Computed values

formula & symmetry & case & theory & remark & result \\
\hline
NiAlGe & F-43m & at 8 GPa & r²SCAN+SOC & - & density of states within about 0.2 eV of the Fermi energy 0.316 states/eV per atom; average v$_{F}$ 9.376 10⁵ m/s \\
ZnSc$_{2}$Hf & P4/mmm, no. 123 & on the lattice of MgSc2Hf & rVV10 & - & density of states within about 0.2 eV of the Fermi energy 1.215 states/eV per atom; average v$_{F}$ 2.075 10⁵ m/s \\
ordered In$_{0.25}$Ga$_{0.75}$P$_{0.25}$Sb$_{0.75}$ & Amm2, no. 38 & - & r2SCAN & - & density of states within about 0.2 eV of the Fermi energy 0.051 states/eV per atom \\
SrMgAg$_{2}$Zn$_{2}$ & P$\bar{3}$m1, no. 164 & - & PBEsol & - & density of states within about 0.2 eV of the Fermi energy 0.409 states/eV per atom; direction-averaged ω$_{p}$ 5.993 eV; in-plane Drude plasma frequency 6.710 eV; Drude plasma energy ħω_p along the c axis 4.210 eV; orientationally averaged ρλ figure of merit 12.03 10⁻¹⁶ Ω m²; ρλ perpendicular to the c-axis 9.896 10⁻¹⁶ Ω m² \\
ordered HgW$_{0.5}$Mo$_{0.5}$N$_{2}$ & P$\bar{6}$m2, no. 187 & - & r2SCAN & - & density of states within about 0.2 eV of the Fermi energy 0.404 states/eV per atom \\
WPt$_{5}$Al$_{4}$ & P4/mmm, no. 123 & - & r2SCAN & - & density of states within about 0.2 eV of the Fermi energy 0.492 states/eV per atom \\
Pt$_{3}$Pd$_{2}$ & P$\bar{3}$m1, no. 164 & - & r2SCAN & - & density of states within about 0.2 eV of the Fermi energy 1.714 states/eV per atom \\
WGaAl$_{2}$ & I4/mmm, no. 139 & - & HSE06 & - & density of states within about 0.2 eV of the Fermi energy 0.506 states/eV per atom; average v$_{F}$ 4.700 10⁵ m/s \\
PbSi$_{2}$Ge$_{2}$ & Cm, no. 8 & - & r²SCAN+rVV10 & - & density of states within about 0.2 eV of the Fermi energy 0.046 states/eV per atom \\
Pt$_{2}$Pd$_{3}$ & I4/mmm, no. 139 & +1% biaxial strain in the (110) plane & r2SCAN & - & density of states within about 0.2 eV of the Fermi energy 1.844 states/eV per atom; energy relative to the unstrained structure 1.434 meV atom⁻¹; average in-plane stress (σ$_{xx}$ + σ$_{yy}$)/2 (tensile > 0) 1.437 GPa \\
ordered Ba$_{0.75}$Ca$_{0.25}$ & Fm$\bar{3}$m, no. 225 & on the lattice of Ba3Sr & PBEsol & - & density of states within about 0.2 eV of the Fermi energy 1.658 states/eV per atom; direction-averaged ω$_{p}$ 2.351 eV; orientationally averaged ρλ figure of merit 25.19 10⁻¹⁶ Ω m² \\
ZrVP & P$\bar{6}$2m, no. 189 & on the lattice of ZrMoP & AM05 & - & density of states within about 0.2 eV of the Fermi energy 1.034 states/eV per atom; spin polarization near the Fermi level -27.74 %; highest spin moment of any atom 0.649 Bohr magnetons \\
Mo3AlNi2 & P3m1 & - & HISS & - & density of states within about 0.2 eV of the Fermi energy 0.484 states/eV per atom \\
CoNiAl$_{2}$ & P4/mmm, no. 123 & on the lattice of CoNiZn2 & PBEsol+SOC & - & density of states within about 0.2 eV of the Fermi energy 0.343 states/eV per atom \\
La$_{2}$Rh & R$\bar{3}$m, no. 166 & -1.6% biaxial strain in the (0001) plane & LDA & doubtful: it relaxed to a cell whose proportions differ from the given one's by over 8% & density of states within about 0.2 eV of the Fermi energy 0.982 states/eV per atom; average v$_{F}$ 4.040 10⁵ m/s; energy relative to the unstrained structure 2.570 meV atom⁻¹; average in-plane stress (σ$_{xx}$ + σ$_{yy}$)/2 (tensile > 0) -0.871 GPa \\
yttrium dialuminide & P6/mmm, no. 191 & -1% biaxial strain in the (0001) plane & MS-B86bl & - & density of states within about 0.2 eV of the Fermi energy 0.405 states/eV per atom; average v$_{F}$ 6.082 10⁵ m/s; average in-plane stress (σ$_{xx}$ + σ$_{yy}$)/2 (tensile > 0) -1.630 GPa \\